compound  system  method  remark  lower bound on log10 of the ratio of the uptake rate on H-terminated Si to that on SiO2 at 400 °C  lower bound on log10 of the ratio of the uptake rate on H-terminated Si to that on SiO2 at 500 °C  lower bound on log10 of the ratio of the uptake rate on H-terminated Si to that on SiO2 at 600 °C  upper-bound log10 relative uptake rate on H-passivated Si with respect to SiO2 at 400 °C  upper-bound log10 relative uptake rate on H-passivated Si with respect to SiO2 at 500 °C  upper-bound log10 relative uptake rate on H-passivated Si with respect to SiO2 at 600 °C
Si(100)-(2×1), with one H on each dimer atom versus amorphous SiO2 with 4.1 OH per nm²  initial uptake of PH3 with no inhibitor, precursor at 10 Pa  transition-state theory on optB88-vdW//r2SCAN+rVV10 (no better than guessing on published processes)  r2SCAN+rVV10 missed its lab check on sticking probabilities; first steps on ideal surfaces, not a film's selectivity; one patch of a glass that a learned potential made; the limits are for a further step that takes 1 s or no time; the slab has a lower form; this approach missed its lab check on selectivity  4.1  2.1  0.5  8.0  7.5  6.7